Calculated properties

With optB88-vdW on rev-vdW-DF2 geometries, we obtain for an ordered monolayer of the sulfonic acid C12H26O3S (R-SO3H → RSO3* + H*, R = dodecyl, H* on a surface anion) on α-Al2O3 (surface orientation (0001), no adsorbates) (surface density 5.11 molecules per nm², 1 in each cell) (remark: this kind of calculation missed its lab check; such changes were mostly too negative) a coating-induced vacuum level shift without band bending of -2.05 eV.

With r²SCAN, we obtain for a substrate-free layer, 1.73 nm thick, parallel to the (100) plane of Ir in Fm-3m, cubic (thickness 9 ML, temperature 300 K, current direction [011], resolved by atomic-sphere weights) a relative contribution of atomic layer 1 from the top to the ballistic conductance of 13.1 %, a relative contribution of atomic layer 2 from the top to the ballistic conductance of 11.2 %, a relative contribution of atomic layer 3 from the top to the ballistic conductance of 10.5 %, a relative contribution of atomic layer 4 from the top to the ballistic conductance of 10.5 % and a relative contribution of atomic layer 5 from the top to the ballistic conductance of 9.3 %.